Calculated properties

Calculations on Ca_Sr^× (site 1 of 2) in BaSr2CaSe4 (P2/m) (32-atom cell, μi = μi(pure element)) with GAM (remark: doubtful: it includes the strain energy of another functional's geometry) yield a defect formation enthalpy ΔHf of 0.27 eV.
Calculations on Bi_Hg in Mg2CdHgSe4 (I-42m) (1 of 4 replaced) with PBEsol yield a calculated largest energy gap near the Fermi level of 0.956 eV and a calculated gap between the highest occupied and lowest unoccupied levels of 0.000 eV.
With WC, we obtain for a film with its surfaces parallel to the (001) planes of TaMo (thickness ≈ 11 Å, indexed as {110} in the underlying cubic cell, W substituted for the outermost Ta) a density of states N(E) averaged over approximately EF ± 0.2 eV of 0.633 states/eV per atom.
With SOGGA, we obtain for a (101)-oriented surface of Cu2ZnCl4 (I-42m) (14.2 Å thick film) an electron affinity (EA) of 3.94 eV.
Calculations on Hf2FeCu (P4/mmm) with PBEsol yield a ΔEf of -0.22 eV/atom.
With r2SCAN, we obtain for tantalum disilicide (P3212) a cell parameter a of 4.783 angstrom and a cell length c of 6.556 angstrom.
With r²SCAN-L, we obtain for Ir_La^× in LaIrSbO (P4/nmm) (32-atom cell, μi = μi(pure element)) (remark: doubtful: it includes the strain energy of another functional's geometry) a defect formation enthalpy ΔHf of 6.66 eV.
With r2SCAN, we obtain for La3AlO (Pm-3m) a density of states N(E) averaged over approximately EF ± 0.4 eV of 0.649 states/eV per atom.
Calculations on Te substituting for S (site 2 of 2) in a sheet of HfS2Br2 (1 in 12) with PBEsol yield an ionization potential (IP) of 5.84 eV.
Calculations on a (010)-oriented surface of Mn2Co3Al (Cmmm) (5.9 Å thick film) with PBEsol+DMFT yield a calculated bandgap energy of 0.00 eV.
Calculations on a (100)-oriented surface of Nb2MnSi2 (P4/mbm) (9.5 Å thick film) with HSE06 (remark: not the ground state) yield a density of states N(E) averaged over approximately EF ± 0.2 eV of 0.426 states/eV per atom, a spin polarisation in the vicinity of the Fermi level of 0.49 % and a maximum local spin moment of 4.167 Bohr magnetons.
With r2SCAN, we obtain for La2AsTe (P4/mmm) a V/N of 32.0 A^3/atom.
Calculations on Te_S (site 1 of 8) in Cd3ZnS4 (Pm) (with 12.5% tellurium) with HSE06 yield a cell parameter a of 7.199 angstrom, a lattice parameter b of 4.123 angstrom, a cell length c of 13.73 angstrom, an average of the 4 shortest interatomic distances from the doping site of 2.729 angstrom and an atomic volume change ΔΩ/Ω0 of 4.458 %.
With r²SCAN+SOC, we obtain for a (0001)-oriented surface of Mg4PdAu2 (R-3m) (7.3 Å thick film) a work function of 3.42 eV.
Calculations on Ni5Sn (R32) with HSE06 (remark: doubtful: the cells may be in different spin or electronic states, so their differences needn't come from the stated change) yield a density of states N(E) averaged over approximately EF ± 0.4 eV of 0.423 states/eV per atom, a spin polarisation in the vicinity of the Fermi level of -35.90 % and a maximum local spin moment of 0.837 Bohr magnetons.
Calculations on Vac_Al^× (next to 8 Al, 2 Nb and 2 V) in NbVAl6 (P4/mmm) (32-atom cell, μi = μi(pure element)) with r²SCAN+SOC yield a defect formation enthalpy ΔHf of 2.87 eV.